First-principles data

- Y4Sb3 [I-43d], (211) surface: r2SCAN surface energy 1.00 J/m2
- O2 Sn1 Sr1 [P21/m]: rev-vdW-DF2 volume 18.7 Å³/atom
- La1 O3 Tm1 [Pnma]: r2SCAN bulk modulus 156 GPa
- Ti4Co4Ge7 [I4/mmm]: r2SCAN (remark: −0.94 eV on another face) adsorption energy of H by r2SCAN -0.54 eV